HISS run on C on Si's site near the interface of nitrided SiO2 on 4H-SiC(11-20), 2.3 Å into the 4H-SiC from interface 2, at a site bonded to 3 C + 1 N (remark: one site in one model; one charge is only metastable; the same calculation in HSE06 missed its lab check) finished: transition level above valence band of 4H-SiC (+1/0) = -0.04 eV, transition level above valence band of 4H-SiC (-1/-2) = 3.83 eV